Calculated properties

anatase TiO2 with 1 Mg_Ti + 1 Mg_i per 16 f.u. (lowest-energy atomic arrangement found, Pmm2 after optimization at zero stress) was studied in r2SCAN+rVV10 (remark: not checked against measurements), where its maximum Ti displacement from the ideal position equals 0.10 angstrom and its maximum O displacement from the ideal position equals 0.34 angstrom.